DFT results

Formula  System  Theory  Remark  log10 of the Ru(0001)/Si3N4 uptake rate ratio at 250 °C  log10 of the Ru(0001)/Si3N4 uptake rate ratio at 350 °C
bare Ru(0001) surface versus an amorphous Si3N4 surface with 4.3 NH2 per nm² and 4.3 NH per nm²  initial uptake of bis(ethylcyclopentadienyl)ruthenium after the inhibitor butylamine (100 Pa; a layer with a one-molecule gap in each cell wherever it stays), precursor pressure of 10 Pa  transition-state theory on optB88-vdW//r²SCAN+rVV10 (no better than guessing on published processes)  r2SCAN+rVV10 missed its lab check on sticking probabilities; first steps on ideal surfaces, not a film's selectivity; one patch of a glass that a learned potential made; the slab has a lower form; this approach missed its lab check on selectivity; uptake on Ru(0001) may be too high; uptake on Si3N4 is rough  17.7  15.5